First-principles data

the fcc Cu(111)/TiN(001)/fcc Cu(111) junction with 4 atomic layers of rock-salt TiN (bottom-to-top order, 5:3:5 commensurate interface supercell (surface cells per layer), max. strain 2.3%, layer-to-layer twist of close-packed rows 14°, then 14°, top electrode twinned with respect to the bottom one) was studied in RPBE (remark: the same calculation in r2SCAN missed its lab check; an idealized interface), where its work of adhesion (between the TiN and the upper Cu) equals 0.74 J/m². the fcc Ir(111) / 7 atomic planes of Ti-terminated rock-salt TiN(111) / fcc Ir(111) junction (listed from the bottom up, matched at 16:13:16 surface cells, strained by up to 0.5%, each crystal's close-packed rows turned from the last one's by 14° then 14°, the two leads twinned) was studied in DFT (PBEsol) (remark: the same calculation in r2SCAN missed its lab check; an idealized interface), where its work of adhesion (between the TiN and the upper Ir) equals 5.88 J/m². the coincidence interface of Rh(111) with N-terminated WC-type TaN(0001) (near-coincidence 16:13 cell, rotated through 13.9°, TaN layer under 1.5% and 1.5% in-plane strain) was studied in DFT (PBEsol) (remark: the same calculation in r2SCAN missed its lab check; an idealized interface; the parted face is only metastable), where its work of adhesion equals 2.86 J/m². fcc Au(111) capped by fcc Ir(111) (bottom-to-top order, 12:13 surface-cell match, maximum strain 1.5%, 16° twist between close-packed rows of successive crystals) was studied in RPBE (remark: the same calculation in r2SCAN missed its lab check; an idealized interface), where its work of adhesion (between the lower Au and the upper Ir) equals 1.72 J/m². Within r2SCAN+rVV10, the bcc Mo(110) / one sheet of h-BN / bcc Mo(110) junction (listed from the bottom up, matched at 7:9:7 surface cells, strained by up to 1.3%, each crystal's close-packed rows turned from the last one's by 6° then 6°, taking the sheet's zigzag rows) (remark: the same calculation in r2SCAN missed its lab check; an idealized interface; a layer is distorted or partly rebuilt) is found to have a work of adhesion (between the h-BN and the upper Mo) of 1.35 J/m². Within DFT (r2SCAN), the fcc Cu(111) / Al4-terminated Pnma Al3Ni(011) junction (bottom-to-top order, 20:2 surface-cell match, maximum strain 2.1%, 7° twist between close-packed rows of successive crystals) (remark: this method missed its lab check; an idealized interface) is found to have a work of adhesion (between the lower Cu and the upper Al3Ni) of 2.61 J/m². the bcc Mo(110) / L12 Al3Li(111) junction (listed from the bottom up, matched at 12:3 surface cells, strained by up to 2.5%, close-packed rows parallel) was studied in DFT (r2SCAN) (remark: this method missed its lab check; an idealized interface), where its work of adhesion (between the lower Mo and the upper Al3Li) equals 3.64 J/m². Within DFT (r2SCAN), the hcp Ru(0001) / Pnma Rh2Si(010) junction (bottom-to-top order, 12:2 surface-cell match, maximum strain 2.4%, 3° twist between close-packed rows of successive crystals) (remark: this method missed its lab check; an idealized interface) is found to have a work of adhesion (between the lower Ru and the upper Rh2Si) of 4.08 J/m². the fcc Cu(111) / 6 atomic planes of Ta-terminated anti-CdI2-type Ta2N(0001) / fcc Cu(111) junction (listed from the bottom up, matched at 13:9:13 surface cells, strained by up to 0.8%, each crystal's close-packed rows turned from the last one's by 14° then 14°, the two leads aligned) was studied in DFT (r2SCAN) (remark: this method missed its lab check; an idealized interface), where its work of adhesion (between the Ta2N and the upper Cu) equals 3.95 J/m². the two-terminal structure with fcc Cu(111) leads joined by a bcc Ta(110) film of 4 atomic layers (bottom-to-top order, 14:10:14 commensurate interface supercell (surface cells per layer), max. strain 2.1%, layer-to-layer twist of close-packed rows 9°, then 9°, top electrode twinned with respect to the bottom one) was studied in DFT (r2SCAN) (remark: this method missed its lab check; an idealized interface), where its work of adhesion (between the Ta and the upper Cu) equals 3.49 J/m². the bcc Mo(110) / 3 atomic planes of N-terminated rock-salt TiN(111) / hcp Ru(0001) junction (written from the bottom layer up, lattice-matched with 14:12:15 surface cells, strains up to 3.8%, close-packed rows misoriented by 0° at the lower interface and 19° at the upper) was studied in RPBE (remark: the same calculation in r2SCAN missed its lab check; an idealized interface), where its work of adhesion (between the lower Mo and the TiN) equals 4.42 J/m² and its work of adhesion (between the TiN and the upper Ru) equals 1.89 J/m². Within RPBE, the Mo-terminated A15 Mo3Al(001) / 7 atomic planes of N-terminated rock-salt TiN(111) / Mo-terminated A15 Mo3Al(001) junction (ordered bottom → top, 3:10:3 lateral supercell, strained ≤3.1%, close-packed directions in parallel) (remark: the same calculation in r2SCAN missed its lab check; an idealized interface; a lower structure may exist) is found to have a work of adhesion (between the TiN and the upper Mo3Al) of 3.10 J/m². Within RPBE, the bcc Nb(110) / bcc W(110) junction (layers bottom-up, max. strain 2.1%, close-packed directions parallel) (remark: the same calculation in r2SCAN missed its lab check; an idealized interface) is found to have a work of adhesion (between the lower Nb and the upper W) of 5.33 J/m². the bcc Mo(110) / 7 atomic planes of N-terminated rock-salt TiN(111) / fcc Cu(111) junction (listed from the bottom up, matched at 10:9:12 surface cells, strained by up to 1.9%, each crystal's close-packed rows turned from the last one's by 0° then 29°) was studied in DFT (PBEsol) (remark: the same calculation in r2SCAN missed its lab check; an idealized interface), where its work of adhesion (between the lower Mo and the TiN) equals 5.81 J/m² and its work of adhesion (between the TiN and the upper Cu) equals 2.36 J/m². Within RPBE, the bcc Mo(001) / Si-terminated C11b MoSi2(001) junction (layers bottom-up, max. strain 0.8%, close-packed directions parallel) (remark: the same calculation in r2SCAN missed its lab check; an idealized interface) is found to have a work of adhesion (between the lower Mo and the upper MoSi2) of 4.62 J/m². Within RPBE, the fcc Ir(111) / D023 Al3Zr(114) junction (bottom-to-top order, 28:3 surface-cell match, maximum strain 1.4%, 13° twist between close-packed rows of successive crystals) (remark: the same calculation in r2SCAN missed its lab check; an idealized interface) is found to have a work of adhesion (between the lower Ir and the upper Al3Zr) of 3.52 J/m². Within DFT (PBEsol), the fcc Ir(111) / D022 Al3Nb(112) junction (bottom-to-top order, 13:3 surface-cell match, maximum strain 2.2%, 21° twist between close-packed rows of successive crystals) (remark: the same calculation in r2SCAN missed its lab check; an idealized interface) is found to have a work of adhesion (between the lower Ir and the upper Al3Nb) of 4.46 J/m². the coincidence interface of B20 CoSi(001) with Ta-terminated WC-type TaN(0001) (near-coincidence 8:21 cell, rotated through 0°, TaN layer under -0.5% and -1.5% in-plane strain) was studied in r2SCAN+rVV10 (remark: the same calculation in r2SCAN missed its lab check; an idealized interface; the interface was relaxed in a higher electronic state; its electronic or magnetic state is unsure), where its work of adhesion equals 4.77 J/m². the hcp Ru(0001) / Y-terminated C15 Al2Y(111) junction (bottom-up, matched 4:1 in-plane cells, ≤ 1.3% lattice strain, aligned close-packed directions) was studied in RPBE (remark: the same calculation in r2SCAN missed its lab check; an idealized interface), where its work of adhesion (between the lower Ru and the upper Al2Y) equals 3.46 J/m². Within RPBE, the (110) BCC W/(111) FCC Rh stack (bottom-to-top order, 5:6 surface-cell match, maximum strain 1.9%, 19° twist between close-packed rows of successive crystals) (remark: the same calculation in r2SCAN missed its lab check; an idealized interface; a lower structure may exist) is found to have a work of adhesion (between the lower W and the upper Rh) of 4.47 J/m². Within DFT (r2SCAN), the fcc Rh(111) / fcc Ir(111) junction (the lowest in energy of 3 small samples, listed from the bottom up, strained by up to 0.6%, close-packed rows parallel, with about 50% of the atoms exchanged at random between the two interfacial planes) (remark: this method missed its lab check; the mixing is imposed, and needn't be stable; it has moments that may be an artifact) is found to have a work of adhesion (between the lower Rh and the upper Ir, including the energy of unmixing) of 4.92 J/m². Within RPBE, the C11b MoSi2(110) / 2 atomic planes of rock-salt TiN(001) / C11b MoSi2(110) junction (written from the bottom layer up, lattice-matched with 6:12:6 surface cells, strains up to 2.5%, close-packed rows misoriented by 3° at the lower interface and 3° at the upper) (remark: the same calculation in r2SCAN missed its lab check; an idealized interface) is found to have a work of adhesion (between the TiN and the upper MoSi2) of 0.87 J/m². Within DFT (r2SCAN), the interface formed by joining the bcc tungsten (110) and C40 VSi₂ (0001) surfaces (bottom-to-top order, 10:4 surface-cell match, maximum strain 0.5%, 4° twist between close-packed rows of successive crystals) (remark: this method missed its lab check; an idealized interface) is found to have a work of adhesion (between the lower W and the upper VSi2) of 4.51 J/m². Within DFT (PBEsol), the fcc Cu(111) / Zr-terminated CuAl2-type Zr2Si(110) junction (bottom-to-top order, 13:3 surface-cell match, maximum strain 1.4%, 11° twist between close-packed rows of successive crystals) (remark: the same calculation in r2SCAN missed its lab check; an idealized interface) is found to have a work of adhesion (between the lower Cu and the upper Zr2Si) of 3.19 J/m². Within DFT (PBEsol), the Si-terminated fluorite NiSi2(111) / 7 atomic planes of N-terminated rock-salt TiN(111) / Si-terminated fluorite NiSi2(111) junction (listed from the bottom up, matched at 7:12:7 surface cells, strained by up to 1.9%, each crystal's close-packed rows turned from the last one's by 11° then 11°, the two leads aligned) (remark: the same calculation in r2SCAN missed its lab check; an idealized interface) is found to have a work of adhesion (between the TiN and the upper NiSi2) of 2.51 J/m². Within r2SCAN+rVV10, Mo(110) under a methylated silica monolayer that faces it with 2 methyl groups and 2 hydroxyl groups per Si8O12 cell (model low-k film) (remark: not checked against measurements; an idealized interface) is found to have a work of adhesion of 0.292 J/m². Within RPBE, the coincidence interface of Al-terminated θ-CuAl2(001) with O-terminated α-quartz SiO2(0001) (matched at 3:5 surface cells, rotated by 15°, SiO2 strained by 3.5% and -0.4%) (remark: the same calculation in r2SCAN missed its lab check; an idealized interface; the partner is strained, as a thick film wouldn't be; a lower structure may exist; the partner has distorted; the bare oxygen-rich face may have a lower form) is found to have a work of adhesion of 4.71 J/m² and a work of separation (each face keeping its interfacial atoms) of 4.71 J/m². the CsCl-type NiAl(110) / 4 atomic planes of bcc W(110) / CsCl-type NiAl(110) junction (written from the bottom layer up, lattice-matched with 4:6:4 surface cells, strains up to 2.9%, close-packed rows misoriented by 16° at the lower interface and 16° at the upper) was studied in RPBE (remark: the same calculation in r2SCAN missed its lab check; an idealized interface), where its work of adhesion (between the W and the upper NiAl) equals 3.45 J/m². the fcc Rh(111) / 1 atomic plane of rock-salt TiN(001) / fcc Rh(111) junction (bottom-to-top order, 16:11:16 commensurate interface supercell (surface cells per layer), max. strain 1.6%, layer-to-layer twist of close-packed rows 4°, then 4°, top electrode twinned with respect to the bottom one) was studied in RPBE (remark: the same calculation in r2SCAN missed its lab check; an idealized interface), where its work of adhesion (between the TiN and the upper Rh) equals 1.59 J/m². Within DFT (r2SCAN), the fcc Cu(111) / Al-terminated θ-CuAl2(110) junction (bottom-to-top order, 4:1 surface-cell match, maximum strain 2.7%, 28° twist between close-packed rows of successive crystals) (remark: this method missed its lab check; an idealized interface) is found to have a work of adhesion (between the lower Cu and the upper CuAl2) of 2.43 J/m². the rock-salt ZrN(001) / bcc W(110) junction (bottom-to-top order, 4:6 surface-cell match, maximum strain 1.8%, 11° twist between close-packed rows of successive crystals) was studied in RPBE (remark: the same calculation in r2SCAN missed its lab check; an idealized interface), where its work of adhesion (between the lower ZrN and the upper W) equals 1.96 J/m². Within DFT (PBEsol), the hcp Ti(0001) / bcc Mo(110) junction (the lowest in energy of 3 small samples, listed from the bottom up, matched at 14:15 surface cells, strained by up to 0.7%, close-packed rows parallel, with about 50% of the atoms exchanged at random between the two interfacial planes) (remark: the same calculation in r2SCAN missed its lab check; the mixing is imposed, and needn't be stable) is found to have a work of adhesion (between the lower Ti and the upper Mo, including the energy of unmixing) of 5.70 J/m².